Task: estimate the r²SCAN+rVV10 result for ZrCp(NMe2)3 adsorbed on Mo(110), with half a layer of O in threefold hollows (2×1) (coverage 0.89 per nm², intact) (remark: at best metastable, as a reacted form is lower in r2SCAN+rVV10).
Answer: shortest bond from adsorbate N to surface Mo 2.38 Å, shortest bond from adsorbate Zr to surface O 2.16 Å, largest change in Zr-N bond length on adsorption 0.344 Å, largest change in Zr-C bond length on adsorption 0.067 Å and largest change in C-N bond length on adsorption 0.033 Å